Calculated properties

| formula | functional | result |
|---|---|---|
| C2/c SrGeO3 (10-1) on top of Pnma GeSe (100) | r2SCAN+rVV10 with HSE06 band edges | ΔE_v (SrGeO3 relative to GeSe) -3.62 eV; ΔE_c (SrGeO3 relative to GeSe) 0.320 eV |
| Pm-3m RbHgF3 (100) on top of Pnma SrZnO2 (101) | r2SCAN+rVV10 with HSE06 band edges | ΔE_v (RbHgF3 relative to SrZnO2) -1.05 eV; ΔE_c (RbHgF3 relative to SrZnO2) -2.68 eV |
| P63/mmc InSe (0001) on top of Fm-3m MgO (100) | r2SCAN+rVV10 with HSE06 band edges | ΔE_v (InSe relative to MgO) 0.875 eV; ΔE_c (InSe relative to MgO) -4.70 eV |
| P63/mmc SrIn2P2 (10-12) on top of Cmcm BaCu4S3 (010), coincidence cell 2 | r2SCAN+rVV10 with HSE06 band edges | ΔE_v (SrIn2P2 relative to BaCu4S3) 0.698 eV; ΔE_c (SrIn2P2 relative to BaCu4S3) 0.834 eV |
| F-43m SiGe(110) on Fm-3m CaS(100) | r2SCAN+rVV10 with HSE06 band edges | ΔE_v (SiGe relative to CaS) 2.40 eV; ΔE_c (SiGe relative to CaS) 0.0167 eV |
| P42/nmc HfO2(100) on P-4m2 InGaSb2(112) [zincblende (110)] | r2SCAN+rVV10 with HSE06 band edges | ΔE_v (HfO2 relative to InGaSb2) -3.88 eV; ΔE_c (HfO2 relative to InGaSb2) 2.31 eV |
| Fm-3m ZrO2(110) on R-3 MnTiO3(01-12) | r2SCAN+rVV10 with HSE06 band edges | ΔE_v (ZrO2 relative to MnTiO3) -1.62 eV; ΔE_c (ZrO2 relative to MnTiO3) 0.0231 eV |
| Pm-3m SrTiO3(100) on P21/m ZrSe3(001), fit 2 | r2SCAN+rVV10 with HSE06 band edges | ΔE_v (SrTiO3 relative to ZrSe3) -1.03 eV; ΔE_c (SrTiO3 relative to ZrSe3) 1.36 eV |
| R3m GeTe (11-20) on top of Fd-3m MgSc2S4 (110) | r2SCAN+rVV10 with HSE06 band edges | ΔE_v (GeTe relative to MgSc2S4) 1.83 eV; ΔE_c (GeTe relative to MgSc2S4) -0.0709 eV |
| Pbcn AlTaO4 (010) on top of R-3m Sb2Te3 (0001) | r2SCAN+rVV10 with HSE06 band edges | ΔE_v (AlTaO4 relative to Sb2Te3) -2.59 eV; ΔE_c (AlTaO4 relative to Sb2Te3) 2.19 eV |
| Pm-3m CsPbBr3 (110) on top of Pmc21 ScAlN2 (010) [wurtzite (10-10)] | r2SCAN+rVV10 with HSE06 band edges | ΔE_v (CsPbBr3 relative to ScAlN2) 0.774 eV; ΔE_c (CsPbBr3 relative to ScAlN2) -2.41 eV |
| R-3 CaSnO3(0001) on Fm-3m Xe(111) | r2SCAN+rVV10 with HSE06 band edges | ΔE_v (CaSnO3 relative to Xe) 1.78 eV; ΔE_c (CaSnO3 relative to Xe) -0.386 eV |
| P4/nmm LaCuOSe (101) on top of Pna21 CdP2 (100) | r2SCAN+rVV10 with HSE06 band edges | ΔE_v (LaCuOSe relative to CdP2) 0.503 eV; ΔE_c (LaCuOSe relative to CdP2) 1.01 eV |
| R3m GeTe (11-20) on top of I-42d CuGaSe2 (101) | r2SCAN+rVV10 with HSE06 band edges | ΔE_v (GeTe relative to CuGaSe2) 0.751 eV; ΔE_c (GeTe relative to CuGaSe2) 0.0927 eV |
| P-3m1 CaMg2Sb2(10-11) on P3121 Te(10-10) | r2SCAN+rVV10 with HSE06 band edges | ΔE_v (CaMg2Sb2 relative to Te) 0.331 eV; ΔE_c (CaMg2Sb2 relative to Te) 1.09 eV |
| Pnnm RuAs2 (101) on top of Fm-3m KCl (100) | r2SCAN+rVV10 with HSE06 band edges | ΔE_v (RuAs2 relative to KCl) 2.72 eV; ΔE_c (RuAs2 relative to KCl) -2.87 eV |